DFT results

crystal; symmetry; method; result
NaGd(SO4)2·H2O; P3_221, trigonal; r²SCAN; "occupation n_3p per S atom 1.2; DOS-weighted average of E − E_VBM over occupied S 3p states -5.97 eV; occupation n_2p per O atom 4.9; DOS-weighted average of E − E_VBM over occupied O 2p states -2.74 eV"
weberite Cd2Sb2O7; -; r²SCAN; "occupation n_2p per O atom 5.1; DOS-weighted average of E − E_VBM over occupied O 2p states -2.59 eV"
TiCoNiGa; F-43m, cubic; r²SCAN; "occupation n_4s per Ga atom 1.2; occupied Ga 4s band centre relative to E_F -7.85 eV; occupation n_4p per Ga atom 2.9; occupied Ga 4p band centre relative to E_F -3.72 eV"
Gd3BiO7; P-1; r²SCAN; "occupation n_6p per Bi atom 1.1; DOS-weighted average of E − E_VBM over occupied Bi 6p states -4.15 eV; occupation n_2p per O atom 4.9; DOS-weighted average of E − E_VBM over occupied O 2p states -1.93 eV"
NbW3(PO4)6; P1, triclinic; r²SCAN+U; "occupation n_4d per Nb atom 2.5; DOS-weighted average of E − E_VBM over occupied Nb 4d states -7.07 eV; occupation n_5d per W atom 3.5; DOS-weighted average of E − E_VBM over occupied W 5d states -5.04 eV; occupation n_3p per P atom 1.0; DOS-weighted average of E − E_VBM over occupied P 3p states -7.75 eV"
C12H28B10Si2; C2/m; r²SCAN+rVV10; "occupation n_3p per Si atom 1.9; DOS-weighted average of E − E_VBM over occupied Si 3p states -3.92 eV; occupation n_2p per B atom 2.3; DOS-weighted average of E − E_VBM over occupied B 2p states -3.90 eV; occupation n_2p per C atom 3.4; DOS-weighted average of E − E_VBM over occupied C 2p states -3.24 eV"
Cu8AuZn4; Pmm2, orthorhombic; r²SCAN; "occupation n_3d per Cu atom 9.8; occupied Cu 3d band centre relative to E_F -3.10 eV; occupation n_5d per Au atom 9.7; occupied Au 5d band centre relative to E_F -4.77 eV; occupation n_3d per Zn atom 10; occupied Zn 3d band centre relative to E_F -7.67 eV"
Ni2CoPdTe6; R3, rhombohedral; r²SCAN; "occupation n_5s per Te atom 1.9; occupied Te 5s band centre relative to E_F -11.84 eV; occupation n_5p per Te atom 4.2; occupied Te 5p band centre relative to E_F -3.65 eV"
ScCo4In; F-43m, cubic; r²SCAN; "occupation n_5p per In atom 2.8; occupied In 5p band centre relative to E_F -3.51 eV"
Ba4WN4I2; P21; r²SCAN+rVV10; "occupation n_5p per Ba atom 6.0; DOS-weighted average of E − E_VBM over occupied Ba 5p states -12.14 eV; occupation n_5d per W atom 4.0; DOS-weighted average of E − E_VBM over occupied W 5d states -2.81 eV; occupation n_2p per N atom 4.4; DOS-weighted average of E − E_VBM over occupied N 2p states -1.44 eV"
C4H6CdClN3O3S; P-1, triclinic; r²SCAN+rVV10; "occupation n_4d per Cd atom 10; DOS-weighted average of E − E_VBM over occupied Cd 4d states -5.95 eV; occupation n_2p per C atom 2.8; DOS-weighted average of E − E_VBM over occupied C 2p states -5.10 eV; occupation n_2p per O atom 4.9; DOS-weighted average of E − E_VBM over occupied O 2p states -2.72 eV"
Bi2S3; R-3c, rhombohedral; r²SCAN+rVV10; "occupation n_6s per Bi atom 2.0; DOS-weighted average of E − E_VBM over occupied Bi 6s states -10.35 eV; occupation n_6p per Bi atom 2.1; occupation n_3p per S atom 4.7; DOS-weighted average of E − E_VBM over occupied S 3p states -2.57 eV"